compound; symmetry; theory; result
RbPS3; P212121; HSEsol; "calculated direct band gap 4.08 eV; theoretical density 2.48 g cm⁻³; energy relative to competing phases 7 meV/atom"
Ba2YAuO4; P4/mmm; r2SCAN; formation energy per atom -2.67 eV/atom
BaCuMnO3; C2/c; r2SCAN; formation energy per atom -2.00 eV/atom
La3N2Br3; Cmcm; PBE; "theoretical density 5.37 g cm⁻³; energy relative to competing phases -46 meV/atom; E_coh per atom 5.26 eV/atom"